Calculated properties

Calculations on an O vacancy with added F near the interface of amorphous ZrO2 on amorphous Al2O3 (0.1 Å into the amorphous Al2O3 from interface 1) with HISS (remark: one site in one model; the defect moves or rebonds away from this site; a lower structure may be missing; includes a wider rearrangement of the stack; not checked against measurements) yield a reaction energy for defect passivation using F2 molecules as source or sink of atoms, Fermi level at the middle of the amorphous ZrO2 band gap (exothermic negative) of -2.92 eV and a reaction energy of passivation by HF with release of 1/2 H2, Fermi level at midgap of amorphous ZrO2 (negative = exothermic) of 0.12 eV. Calculations on Cd on In's site in InAl3P4 (space group P-43m) (an ordered alloy, with the pure elements as reservoirs) with HSE06 (remark: not checked against measurements) yield a formation energy with the Fermi level at midgap of 0.79 eV, a defect charge state q (EF at midgap) of -1 e, a defect formation energy of the 0 charge state for EF at the valence band edge of 1.62 eV and a defect formation energy of the -1 charge state for EF at the valence band edge of 1.99 eV. With r2SCAN+rVV10 with HSE06 band edges, we obtain for Ca on the As site (CaAs) in monoclinic arsenic telluride (4i lattice site bonded to 3 Te, mean bond length 2.67 Å, formation energies referenced to the elements in their standard phases) (remark: not checked against measurements) a formation energy with the Fermi level at midgap of -3.05 eV and a defect charge state q (EF at midgap) of -1 e. Calculations on MoBr4 adsorbed on Mo(110) precovered with 10.7 O per nm² (1.12 nm² cell) with optB88-vdW//rev-vdW-DF2 (remark: the same calculation in rev-vdW-DF2 missed its lab check on clean surfaces; a bond is so stretched that an adsorbate may be little more than its pieces; the layer rearranges into a higher form than its reference, and a lower one may exist; it may split as it lands; an adsorbed state may be short-lived; the layer has a lower arrangement that the search missed) yield a ΔE_ads relative to the clean surface (positive = weaker adsorption) of 3.31 eV. Calculations on nickel monosilicide (NiSi) (space group Pnma) (MnP-type phase, cell edges b < a < c, uniaxial strain ⊥ (001), laterally clamped) with GGA-PBEsol (remark: the structure may change to another form before the highest stress; not well converged with the k-mesh, so an early peak may not be real; past the first instability in r2SCAN) yield a true stress in tension at 23.2% strain of 22.5 GPa, a true stress in tension at 24% strain of 23.3 GPa, a true stress in tension at 24.8% strain of 24.0 GPa, a true stress in tension at 25.5% strain of 24.7 GPa, a true stress in tension at 27% strain of 26.1 GPa and a true stress in tension at 30% strain of 28.8 GPa. With r2SCAN with a full core hole, we obtain for an O atom (neighbours In at 2.13 Å (which has 6 O), In at 2.17 Å (5 O), In at 2.27 Å (6 O), In at 2.27 Å (6 O)) in amorphous In-Zn mixed oxide with a molar In-to-Zn ratio of 1:2 (no defects, quench #3, broadening = 1 eV, energy calibrated to expt. ZnO peak) (remark: such values missed their lab check; a learned potential made the glass) an O K-edge onset energy (σ = 0.25 Mb) of 531.38 eV, an E_centroid (O K-edge XAS, 528–548 eV) of 538.25 eV, a position of the 1st of 3 absorption peaks at the O K edge of 533.1 eV, a position of the 2nd of 3 oxygen K-edge absorption peaks of 538.4 eV and an O K-edge absorption peak energy (3rd of 3 peaks) of 543.3 eV. Calculations on F on the C site (FC) in 3C-silicon carbide (overall spin moment 0 μB when the defect charge is +3, 1 μB when it is +2) with HISS (remark: such values missed their lab check) yield an emission FWHM at 0 K for electron capture in charge state +3 of 0.28 eV and a 0 K emission peak width (FWHM) for capture of a VBM hole by the +2 charge state of 0.32 eV. With r²SCAN, we obtain for a Zn atom (bonded to 4 O; to 5 O without the defect; 3.80 Å from the defect) at an O vacancy holding one H (charge -1; as H on metal; the missing O was bonded to 1 In, 2 Ga and 1 Zn; nearest metals Ga at 1.8 Å, Ga at 2.2 Å, In at 2.5 Å, Ga at 3.0 Å and Zn at 3.2 Å) in In-Ga-Zn oxide (amorphous, 3:2:1 metal atomic ratio) (remark: not checked against measurements; a learned potential made the glass; it may ionize in a larger cell; metals trap two of the electrons, and in HSE06 such forms are almost never as stable as charge +1; includes a lasting rearrangement of the glass; without the cell's charged background, about 0.2 eV higher per unit of positive charge; with the core hole its sign may differ) a Zn 1s binding energy shift in the initial-state approximation, relative to the Zn mean in the pristine film of 0.53 eV and an initial-state chemical shift of the Zn 1s XPS binding energy from the same atom's defect-free value of 0.40 eV.